{"formula": "Al8NP7", "sg": "P-4m2", "case": "at 1.5 GPa", "xc": "PET-MAD-S 1.6 (machine-learned potential)", "mean lattice thermal conductivity at 300 K [W/(m K)]": 61.70, "lattice thermal conductivity across the c axis at 300 K [W/(m K)]": 62.09, "lattice thermal conductivity along the c axis at 300 K [W/(m K)]": 60.92, "mean lattice thermal conductivity at 300 K with a single isotope of each element [W/(m K)]": 61.70}
{"formula": "tetragonal In2Pt2CdMg", "sg": "P-4m2, No. 115", "case": "biaxially strained by -2% in the (001) plane", "xc": "PBEsol", "remark": "doubtful", "energy relative to the unstrained cell [meV/atom]": 5.993}
{"formula": "BeAg2SnTe3Se", "sg": "P1", "xc": "MACE-MPA-0 (machine-learned potential)", "transverse speed of sound in a polycrystal [km/s]": 1.585, "elastic Debye temperature [K]": 171.9}
{"formula": "trigonal MgSnTe2", "sg": "P3m1, No. 156", "xc": "PBE0-1/3", "remark": "doubtful", "calculated smallest direct gap [eV]": 0.967}